(1 0 0) CsOH·3H2O surface (P21/c), top layer half a layer of H, then half a layer of O, half a layer of H and 2 H | r2SCAN+rVV10 | surface energy: 0.4 J/m2
Li3In2 (R-3m), (01-12) surface, ending in half a plane of Li over Li and In | r²SCAN | surface energy: 0.7 J/m2
MgSnN2 (Pna21), (100) surface, ending in MgSnN2 over MgSnN2 | r²SCAN | surface energy: 1.8 J/m2
Y-Co-In compound Y2Co2In (Cmmm), (1 1 0) surface plane, top layer Y, then Co | r²SCAN | surface energy: 1.4 J/m2
Fe-Co-Al compound FeCo5Al6 (Cmmm), (0 1 0) surface plane, top layer Co2Al2, then FeCoAl2 | r²SCAN | surface energy: 2.5 J/m2
BaCa2P2 (barium calcium phosphide) (P-3m1), (0001) surface plane, top layer Ca, then P | r2SCAN+rVV10 | surface energy: 0.7 J/m2
Sn5Se6 (tin selenide) (C2/m), (1 3 1) surface plane, top layer Sn5Se6, then Sn5Se6 | r2SCAN+rVV10 | surface energy: 0.3 J/m2
BiInS3 (Pnma), (103) surface, ending in BiS over S, 3 S, InS and BiIn | r2SCAN+rVV10 | surface energy: 0.5 J/m2
Cs2CoO3 (Cmce), (021) surface, ending in Cs over O (out of CoO), Cs, O, Co (out of CoO), O and 2 O | r2SCAN+U | surface energy: 0.2 J/m2
Ca3Ga2N4 (calcium gallium nitride) (C2/c), (1 1 0) surface plane, top layer Ca, then N | r²SCAN | surface energy: 1.2 J/m2
(1 0 0) B2BaF8 surface (C2/m), top layer F, then B | r²SCAN | surface energy: 0.3 J/m2
Re-Al compound ReAl12 (Im-3), (1 0 0) surface plane, top layer 4 Al, then ReAl4 | r²SCAN | surface energy: 1.3 J/m2
Y-Ni-In compound Y2Ni2In (P4/mbm), (1 1 0) surface plane, top layer half a layer of In, then Y | r²SCAN | surface energy: 1.4 J/m2
BaNiF4 (barium nickel fluoride) (Cmc21), (1 0 0) surface plane, top layer BaNiF4, then BaNiF4 | r2SCAN+U | surface energy: 0.6 J/m2
SrLaI4 (strontium lanthanum iodide) (C2/c), (0 1 0) surface plane, top layer 2 I, then Sr | r2SCAN+rVV10 | surface energy: 0.2 J/m2
Lu-Co-Al compound Lu2CoAl3 (P63/mmc), (10-11) surface plane, top layer half a layer of Co, then Al | r²SCAN | surface energy: 1.7 J/m2